Calculated properties

gaseous MoCl2(PMe3), name: dichloro(trimethylphosphine)molybdenum by G0W0@ωB97X-D3(BJ)//ωB97X-D3(BJ) (remark: not checked against measurements) => binding energy of occupied level 13 counted down from the HOMO, degenerate levels counted once 12.9 eV, binding energy of occupied level 14 counted down from the HOMO, degenerate levels counted once 14.6 eV, binding energy of occupied level 15 counted down from the HOMO, degenerate levels counted once 15.1 eV, binding energy of occupied level 16 counted down from the HOMO, degenerate levels counted once 15.8 eV, binding energy of occupied level 17 counted down from the HOMO, degenerate levels counted once 16.2 eV, binding energy of occupied level 18 counted down from the HOMO, degenerate levels counted once 18.8 eV
gaseous triaz, name: the neutral radical of the 1,3-diisopropyltriazenido ligand by G0W0@ωB97X-D3(BJ)//ωB97X-D3(BJ) (remark: not checked against measurements) => binding energy of occupied level 13 counted down from the HOMO, degenerate levels counted once 14.9 eV, binding energy of occupied level 14 counted down from the HOMO, degenerate levels counted once 15.3 eV, binding energy of occupied level 15 counted down from the HOMO, degenerate levels counted once 15.7 eV, binding energy of occupied level 16 counted down from the HOMO, degenerate levels counted once 15.7 eV, binding energy of occupied level 17 counted down from the HOMO, degenerate levels counted once 16.1 eV, binding energy of occupied level 18 counted down from the HOMO, degenerate levels counted once 17.2 eV
gaseous HfCpCl3, name: trichloro(cyclopentadienyl)hafnium by G0W0@ωB97X-D3(BJ)//ωB97X-D3(BJ) (remark: not checked against measurements) => binding energy of occupied level 13 counted down from the HOMO, degenerate levels counted once 28.1 eV
gaseous Ta(NtBu), name: (tert-butylimido)tantalum by G0W0@ωB97X-D3(BJ)//ωB97X-D3(BJ) (remark: not checked against measurements) => binding energy of occupied level 13 counted down from the HOMO, degenerate levels counted once 22.7 eV, binding energy of occupied level 14 counted down from the HOMO, degenerate levels counted once 26.6 eV